Computed values

TaCrO5 (Pnma, no. 62); r²SCAN+U; net spin moment 0.1 μB/atom
IrPdCoO6 (P-31c, no. 163); r²SCAN+U; intraband plasma frequency 0.36 eV; √⟨v_F²⟩ 0.95 ×10⁵ m/s; ρ_0 × λ 456 ×10⁻¹⁶ Ω m²; plasma frequency along the direction where it is lowest 0.21 eV; largest principal value of ω_p 0.41 eV; resistivity scaling figure of merit ρλ for the best axis 379 ×10⁻¹⁶ Ω m²
SnPd2U2 (P4/mbm, no. 127); r²SCAN; avg. Bader vol. (U) 21.7 Å³; avg. Bader vol. (Pd) 21.6 Å³; avg. Bader vol. (Sn) 27.3 Å³
In4SnS4 (Pa-3); r²SCAN+rVV10 shifted to the HSE06 gap; refractive index extrapolated to infinite wavelength 2.74; high-frequency relative permittivity 7.52; refractive index at 589 nm 3.11; optical absorption edge at 1 μm⁻¹ (direct transitions only) 2.21 eV; calculated E_onset − E_g 0.02 eV; optical absorption edge at 10 μm⁻¹ (direct transitions only) 2.96 eV
ordered MgZr0.5Ti0.5 (P4mm, no. 99); r²SCAN; bulk modulus −V(∂P/∂V) 62.1 GPa
Tl4SBrF (P21/m, no. 11); r²SCAN+rVV10; modulus of the bromine nuclear quadrupole coupling e²Qq/h 26.7 MHz; highest zero-field quadrupole resonance frequency of the Br nuclei 13.3 MHz; principal component of the electric field gradient at the fluorine site 1.57 ×10²¹ V/m²; EFG asymmetry (F) 0.65
Ti3CAsN (P-3m1, no. 164); r²SCAN (remark: metallic, and in good metals electrons carry most of the heat); Pugh's ratio B/G 1.55; longitudinal wave velocity 8.29 km s⁻¹; shear wave velocity 4.89 km s⁻¹; average elastic wave velocity v_m 5.42 km s⁻¹; Debye temperature T_D 706 K; minimum lattice thermal conductivity κ_min 1.9 W/m·K
IrRh5Zr6 (Immm, no. 71), 193Ir Mössbauer parameters; r²SCAN; iridium isomer shift referenced to metallic iridium 2.49 mm/s
FrSiS3 (Cc, no. 9); r²SCAN+rVV10; distance to the convex hull 0.0 meV atom⁻¹; mass per unit volume 3.96 g/cc; formation energy E_f calculated with spin–orbit coupling (SOC) -1.025 eV/atom
Be3Os (I4/mmm, no. 139); r²SCAN shifted to the HSE06 gap; refractive index extrapolated to infinite wavelength 4.03; high-frequency relative permittivity 16.2; refractive index at 589 nm 5.18; double refraction at long wavelengths 0.378; birefringence at 589 nm 1.233; optical absorption edge at 1 μm⁻¹ (direct transitions only) 1.84 eV
AgCu2Pd3 (P4/mmm, no. 123); r²SCAN (remark: metallic, and in good metals electrons carry most of the heat); electronic contribution to the thermal conductivity at 300 K (Wiedemann–Franz law) 190 W/m·K; Pugh's ratio B/G 4.04; longitudinal wave velocity 4.43 km s⁻¹; shear wave velocity 1.91 km s⁻¹; average elastic wave velocity v_m 2.16 km s⁻¹; Debye temperature T_D 266 K; minimum lattice thermal conductivity κ_min 0.78 W/m·K
MoNiIr (Imm2); r²SCAN; modulus of the nickel nuclear quadrupole coupling e²Qq/h 4.04 MHz; highest zero-field quadrupole resonance frequency of the Ni nuclei 2.15 MHz
InRu5Sc6 (Immm, no. 71); r²SCAN; interband contribution to ε_2 at 3 eV 14; interband contribution to ε_2 at 5 eV 11
Ba3Sb2O7 (I4/mmm, no. 139); r²SCAN; average Bader charge of Ba 1.58 e; average Bader charge of Sb 2.40 e; average Bader charge of O -1.36 e
Li4Ge (P213); r²SCAN; germanium 4s occupation number per atom 1.6; band center ε_4s − E_VBM of occupied Ge states -7.74 eV; germanium 4p occupation number per atom 4.2; band center ε_4p − E_VBM of occupied Ge states -1.38 eV
C10H14Cl4CoN4 (C2/c, no. 15); r²SCAN+rVV10; average Bader charge of Co 1.16 e; average Bader charge of C 0.31 e; average Bader charge of N -1.33 e; average Bader charge of H 0.27 e; average Bader charge of Cl -0.70 e
Cu3Ag5HP4O16 (C2/c, no. 15); r²SCAN; b-axis electron effective mass 5.7 m_e
ZrWAl6 (P4/mmm); r²SCAN (remark: metallic, and in good metals electrons carry most of the heat); Pugh's ratio B/G 1.33; longitudinal wave velocity 6.83 km s⁻¹; shear wave velocity 4.19 km s⁻¹; average elastic wave velocity v_m 4.62 km s⁻¹; Debye temperature T_D 546 K; minimum lattice thermal conductivity κ_min 1.3 W/m·K
C9H12N4O2S (C2/m); r²SCAN+rVV10; average volume per atom 10 Å³ per atom
CuSr2F8 (C2/m, no. 12); r²SCAN; μ_Cu 0.24 μ_B
Cu3RbF6 (C2, no. 5); r²SCAN; μ_0M 0.16 T; Fermi-level spin polarization -100 %
CuY4S3 (Cmmm, no. 65); r²SCAN; unscreened Drude ħω_p 3.14 eV; minimum Drude plasma frequency over polarization directions 2.87 eV; lowest plasmon frequency 13.03 eV; localized surface plasmon resonance quality factor −ε_1/ε_2 at 633 nm 0.22; fraction of incident sunlight absorbed by an opaque specimen 50 %; fraction of daylight transmitted by a 10-nm-thick film 46 %
Sc2NiGeSi (C2/m); r²SCAN; average volume per atom 16 Å³ per atom
In3BiK4O8 (R-3m, no. 166); r²SCAN shifted to the HSE06 gap; optical absorption edge at 1 μm⁻¹ (direct transitions only) 3.58 eV; calculated E_onset − E_g 0.95 eV; optical absorption edge at 10 μm⁻¹ (direct transitions only) 3.70 eV; linear absorption coefficient (direct transitions, 589 nm) 0.00 per μm; η_max of an ideal 0.5 μm thick solar cell (direct transitions only) 0.7 %